Simulation summary

r²SCAN+DMFT at 600 K gives cubic La$_2$Ir$_2$O$_7$ (No. 227) (double counting: following, bands: r2scan, kelvin: 600) (remark: with mostly assumed scattering) a κ$_{el}$ (DMFT, PM phase, T = 600 K) of 2.9 W/m·K. r²SCAN+DMFT at 600 K with U = 1 eV and J = 0.1 eV gives rhombohedral Cu$_3$Rh$_4$O$_8$ (No. 166) (u: 1.0, j: 0.1, double counting: following, bands: r2scan, kelvin: 600) (remark: with mostly assumed scattering) a κ$_{el}$ (DMFT, PM phase, T = 600 K) of 1.4 W/m·K.